At the HSE06 on r2SCAN+rVV10 geometries level, a free-standing (100) slab of monoclinic (P21/c) Hf0.5Zr0.5O2 with 6 cation layers (alternately stacked Hf and Zr planes, 2 Cl replacing one O at a coverage of 1 substitution(s) per 27 Å² cell on each face) (remark: not checked against measurements; the k-mesh can miss a band edge) shows an energy from the valence band maximum to the vacuum level (average of both surfaces) of 8.67 eV, an E_ea averaged over the two sides of 4.36 eV and a calculated band gap E_g (counting any surface states) of 4.31 eV.
At the r2SCAN+rVV10 level, a freestanding (011)-oriented HfO2 thin film 8 cation layers thick, cut from the ferroelectric orthorhombic Pca2_1 phase (1 adsorbed H2O per face in a 37 Å² cell, negative face given 1 H⁺ taken from the positive face, polar direction c) (remark: not checked against measurements; sensitive to the arrangement of H; the k-mesh can miss a band edge) shows an ionisation energy E_I on the P+ side of 6.96 eV, an ionisation energy I of the surface with negative bound charge of 6.61 eV, an E_vac − E_CBM at the positive polar face of 2.63 eV, an electron affinity of the negative polar surface of 2.28 eV and a calculated band gap E_g (counting any surface states) of 4.33 eV.
According to one-shot HSE06 on r2SCAN+rVV10 orbitals and geometries, a freestanding (101)-oriented ZrO2 thin film 6 cation layers thick, cut from the ferroelectric orthorhombic Pca2_1 phase (P_s along c, 1×2 surface mesh, O²⁻ added to and removed from the positive and negative faces respectively, 1 each per 74 Å² cell) (remark: not checked against measurements; the k-mesh can miss a band edge) has an ionisation energy E_I on the P+ side of 7.21 eV, an ionisation energy I of the surface with negative bound charge of 6.92 eV, an E_vac − E_CBM at the positive polar face of 2.26 eV, an electron affinity of the negative polar surface of 1.97 eV and a calculated band gap E_g (counting any surface states) of 4.95 eV.